compound & symmetry & system & functional & result \\
\hline
orthorhombic MnPt2Cu5 & Pbam & - & r2SCAN+rVV10 & mean density of states in a window of roughly ±0.4 eV centred on E_F 0.298 states/eV per atom; largest atomic spin magnetic moment 4.071 μ_B \\
hexagonal Mg3PdAl3Ge2 & P-62m & substitutional arsenic on the germanium site (As_Ge), with 8.33% arsenic & HISS & mean density of states in a window of roughly ±0.4 eV centred on E_F 0.158 states/eV per atom \\
trigonal tantalum disilicide & P3112 & - & GGA-PBEsol & mean density of states in a window of roughly ±0.4 eV centred on E_F 0.307 states/eV per atom \\
SrLaPt2P2 & P63/mmc & neutral P-on-Pt antisite, 36-atom cell & r2SCAN+D3(BJ) & mean density of states in a window of roughly ±0.4 eV centred on E_F 0.303 states/eV per atom \\